Calculated properties

Stillinger-Weber (force field) predicts that Cd2Hg3ZnTe6 (space group P3m1) (P3m1 order with 40% unlike pairs) has an atomic volume of 33 A^3/atom.
PET-OMat-S+D3(BJ) (machine-learned potential) predicts that Zr3Ge3Si6N16 (space group P1) (remark: without LO-TO splitting) has a highest-frequency Γ mode without LO–TO splitting of 992 cm^-1.